Calculated properties

Al6GaNP6 (Cm) by GFN1-xTB (tight binding) → average volume per atom 20 Å^3/atom
Ni3Pd3Co2 (Pm) by DFT (r2SCAN) → average volume per atom 12 Å^3/atom
InB3N3P (Amm2) by DFT (PBEsol) → average volume per atom 14 Å^3/atom
WTa2B6 (R-3m), +2% axial strain in the [11-20] direction by DFT (r2SCAN) → average volume per atom 9 Å^3/atom